First-principles data

r2SCAN meta-GGA run on Ni2Ge (space group P63/mmc), point defect As_Ge, substituted fraction x = 1/12 finished: energy of substitution = 0.3 eV
r2SCAN+D3(BJ) run on CdI2-type NiO2, point defect In_Ni, substituted fraction x = 1/9 finished: energy of substitution = 0.9 eV
HSE06 hybrid DFT run on Ba2Pd3Ga4Sn (space group C222), point defect Zn_Ga (site 1 of 3), substituted fraction x = 1/12 (remark: doubtful: it includes the strain energy of another functional's geometry) finished: energy of substitution = 0.2 eV
mBEEF run on La2Cr2C3 (space group C2/m), point defect Cu_Cr, substituted fraction x = 1/8 (remark: doubtful: it includes the strain energy of another functional's geometry) finished: energy of substitution = 0.8 eV
TM run on Ba2RuInO6 (space group Fm-3m), Sn substituting for In, 1 in 4 (remark: not the ground state; doubtful: it includes the strain energy of another functional's geometry) finished: energy of substitution = -0.2 eV
HSE06 hybrid DFT run on LaNiO2 (space group P4/mmm), Cl substituting for O, 1 in 16 finished: energy of substitution = 3.3 eV
HSE06+D3(BJ) run on GeS2 (space group P42/nmc), point defect I_S, substituted fraction x = 1/16 (remark: doubtful: it includes the strain energy of another functional's geometry) finished: energy of substitution = 1.9 eV
PET-OMat-S (machine-learned potential) run on Cu3PSe4 (space group Pmn21), Si substituting for P, 1 in 4 finished: energy of substitution = -1.2 eV
HSE06 hybrid DFT run on B5P3AsSb (space group R3m), point defect Ge_P (site 3 of 3), substituted fraction x = 1/12 finished: energy of substitution = 1.8 eV
DFT (PBEsol) run on GaAl3As4 (space group Cm), point defect B_Ga (site 1 of 2), substituted fraction x = 1/4 finished: energy of substitution = 1.7 eV
optB88-vdW run on Nb2S (space group C2/m), point defect N_S (site 1 of 2), substituted fraction x = 1/12 (remark: doubtful: it includes the strain energy of another functional's geometry) finished: energy of substitution = 1.2 eV
DFT (PBEsol) run on Pb3SnSe3Te (space group Amm2), point defect Na_Pb (next to 4 Se and 2 Te), substituted fraction x = 1/12 finished: energy of substitution = -0.6 eV
optB88-vdW run on wurtz-stannite Ag2CdGeS4, point defect Sn_Ge, substituted fraction x = 1/4 (remark: doubtful: it includes the strain energy of another functional's geometry) finished: energy of substitution = 0.0 eV
DFT (PBEsol) run on Au4Cu5 (space group I4/mmm), Pt substituting for Cu (next to 6 Au and 6 Cu), 1 in 15 finished: energy of substitution = -0.1 eV
PET-OMAD-S (machine-learned potential) run on SnPtS3Te (space group Cm), point defect Bi_Te (site 1 of 2), substituted fraction x = 1/4 (remark: doubtful: it includes the strain energy of another functional's geometry) finished: energy of substitution = 0.2 eV
HSE06 hybrid DFT run on VRuGa (space group I4mm), point defect W_V, substituted fraction x = 1/9 finished: energy of substitution = 1.1 eV
DFT (PBEsol) run on RhNi3Al4 (space group P4/mmm), point defect Pd_Rh, substituted fraction x = 1/4 finished: energy of substitution = 0.5 eV
DFT (PBEsol) run on BaCuSn (space group P4/nmm), La substituting for Ba, 1 in 8 finished: energy of substitution = -0.4 eV
PET-OMAD-S (machine-learned potential) run on Ti3B4 (space group C2/m), point defect Cl_B (9-fold site), substituted fraction x = 1/20 finished: energy of substitution = 2.4 eV
WC run on SrWO4 (space group C2/c), point defect Sc_Sr, substituted fraction x = 1/4 (remark: doubtful: it includes the strain energy of another functional's geometry) finished: energy of substitution = 1.8 eV
DFT-LDA run on Ga3AlN4 (space group Fmm2), point defect In_Al, substituted fraction x = 1/4 (remark: doubtful: it includes the strain energy of another functional's geometry) finished: energy of substitution = 3.3 eV
OFR2 run on Ta15W (space group Pm-3m), substitutional vanadium on the Ta site (site 1 of 4), substituted fraction x = 1/30 (remark: doubtful: it includes the strain energy of another functional's geometry) finished: energy of substitution = 0.3 eV
r2SCAN meta-GGA run on Ta2NbVN4 (space group Pmm2), point defect P_N (next to 1 Nb, 3 Ta and 2 V), substituted fraction x = 1/16 finished: energy of substitution = 2.7 eV
DFT (PBEsol) run on Y2Pd5Cu5 (space group Pmmm), point defect Zr_Y (18-fold site), substituted fraction x = 1/4 finished: energy of substitution = 1.2 eV
MS0 run on MgCu2SiS2Se2 (space group C2), point defect As_S, substituted fraction x = 1/8 (remark: doubtful: it includes the strain energy of another functional's geometry) finished: energy of substitution = 1.8 eV
rVV10 run on 1T-PtSe2 (space group P-3m1), Ir substituting for Pt, 1 in 18 finished: energy of substitution = 0.1 eV
PET-MAD-S 1.6 (machine-learned potential) run on Rb3KAu2Sb2 (space group Pm), point defect Na_Rb (site 1 of 3), substituted fraction x = 1/12 finished: energy of substitution = 0.4 eV
r2SCAN meta-GGA run on Ga3AlN3As (space group Cm), Zn substituting for Al (site 1 of 2), 1 in 4 finished: energy of substitution = 1.7 eV
r2SCAN meta-GGA run on CaMn2SnO6 (space group R3), point defect Mg_Mn (site 2 of 2), substituted fraction x = 1/8 finished: energy of substitution = -1.9 eV
BEEF-vdW run on TiPt4S3Se7 (space group P3m1), point defect As_S (site 1 of 3), substituted fraction x = 1/9 (remark: doubtful: it includes the strain energy of another functional's geometry) finished: energy of substitution = 0.4 eV
HSE06 hybrid DFT run on infinite-layer SrCuO2, point defect Y_Sr, substituted fraction x = 1/8 finished: energy of substitution = -3.0 eV
HSE06 hybrid DFT run on phi-AgIn2 (space group I4/mcm), Hf substituting for In, 1 in 16 (remark: doubtful: it includes the strain energy of another functional's geometry) finished: energy of substitution = 0.6 eV